First-principles data

compound	system	functional	remark	¹⁷O quadrupolar coupling constant C_Q [MHz]
a-In–Ga–Zn–O with cation ratio In:Ga:Zn = 1:2:1	O atom (bonded to 1 In and 2 Ga; 3.76 Å from the defect) at interstitial H (charge +1; as a hydroxyl; nearest metals Ga at 2.5 Å, In at 2.7 Å, In at 3.0 Å, Zn at 3.0 Å and Ga at 3.1 Å)	LAK on r2SCAN geometries	such values missed their lab check; a learned potential made the glass	4.85